Crystal, Case, Method, Remark, Ionization potential [eV]
Sb2S3, "sheet, +2% uniaxial strain in its plane, at right angles to a shortest lattice vector, other dimensions held", LDA, -, 5.57
As1 Br1 W1, nanosheet, PBEsol, doubtful, 5.96
Ag1 Cr1 P2 Se6, "nanosheet, +3.6% uniaxial strain in its plane, at right angles to a shortest lattice vector", LDA, -, 5.46
PbBi2Te4, sheet, HSE06, -, 5.84